When orthorhombic TaW2 (Fmmm) is calculated with MACE-MPA-0 (machine-learned potential), the lowest optical phonon at the zone centre (negative if imaginary) is 116.0 cm⁻¹.
We ran MACE-MPA-0 (machine-learned potential) on tetragonal Pb2TiSnO6 (P4mm) and found that its lowest optical phonon at the zone centre (negative if imaginary) is -92.99 cm⁻¹.
When a 2D sheet of PbO (lead(II) oxide) (+2% uniaxial strain along the shortest lattice vector) is calculated with r²SCAN, the lowest optical phonon at the zone centre (negative if imaginary) is -60.29 cm⁻¹.
Measurements on unstrained BaTiO3 (P4mm) find an electronic permittivity of 5.8 (square of refractive index). Measurements on unstrained BaTiO3 (orthorhombic, Amm2) find a refractive index of 2.395 (at 589 nm, least principal value). We ran GGA-PBEsol on orthorhombic BaTiO3 (barium titanate) (Amm2) (under uniaxial strain of +1.5% in the [001] direction, other dimensions fixed) and found that its lowest optical phonon at the zone centre (negative if imaginary) is -43.27 cm⁻¹, its mean electronic relative permittivity is 5.857 and its long-wavelength refractive index (mean over directions) is 2.420.
When tetragonal WAg3 (I4/mmm) is calculated with EAM (force field) (remark: doubtful: it relaxed to a cell whose proportions differ from the given one's by over 8%), the lowest optical phonon at the zone centre (negative if imaginary) is 111.3 cm⁻¹.
When orthorhombic WTiO4 (Cmmm) is calculated with PET-OMat-S (machine-learned potential) (remark: doubtful: it relaxed to a cell whose proportions differ from the given one's by over 8%), the lowest optical phonon at the zone centre (negative if imaginary) is -277.0 cm⁻¹.
When VBGe2 (P3m1) is calculated with GGA-PBEsol, the lowest optical phonon at the zone centre (negative if imaginary) is 145.8 cm⁻¹.
When rocksalt tin telluride (Fm-3m) (-3% (001) biaxial strain) is calculated with SevenNet-0 (machine-learned potential), the lowest optical phonon at the zone centre (negative if imaginary) is 22.50 cm⁻¹.
We ran GGA-PBEsol on YH2F (P4/mmm) (remark: doubtful) and found that its lowest optical phonon at the zone centre (negative if imaginary) is -231.5 cm⁻¹.
When tetragonal Ti2NbW3Al10 (P4mm) is calculated with PET-OMAD-S (machine-learned potential), the lowest optical phonon at the zone centre (negative if imaginary) is 61.48 cm⁻¹.
When monoclinic Ni4GeSi3 (Pm) is calculated with SevenNet-0 (machine-learned potential), the lowest optical phonon at the zone centre (negative if imaginary) is 103.2 cm⁻¹.
When trigonal In3GaSe3S (P3m1) (+1.2% (0001) biaxial strain) is calculated with PET-OMat-S+D3(BJ) (machine-learned potential), the lowest optical phonon at the zone centre (negative if imaginary) is 18.14 cm⁻¹.
We ran PET-OMat-S (machine-learned potential) on cubic CuCd (Pm-3m) (+1% (001) biaxial strain) and found that its lowest optical phonon at the zone centre (negative if imaginary) is 150.1 cm⁻¹.
When hexagonal LiInBiCl (P-6m2) is calculated with PET-MAD-S 1.6 (machine-learned potential), the lowest optical phonon at the zone centre (negative if imaginary) is -192.8 cm⁻¹.
In the lab, unstrained CsCl (Pm-3m) shows an electronic permittivity of 2.6 (square of refractive index). In the lab, unstrained CsCl (rock-salt, Fm-3m) shows a refractive index of 1.543 (at 486 nm, high-temperature phase). When rock-salt CsCl (Fm-3m) (-1% uniaxial strain along [111]) is calculated with GGA-PBEsol, the lowest optical phonon at the zone centre (negative if imaginary) is 97.90 cm⁻¹, the mean electronic relative permittivity is 2.504, the long-wavelength refractive index (mean over directions) is 1.582 and the birefringence (extraordinary less ordinary index) is -0.003.
When cubic ZnSeO4 (zinc selenate) (F-43m) is calculated with GGA-PBEsol, the lowest optical phonon at the zone centre (negative if imaginary) is -354.9 cm⁻¹.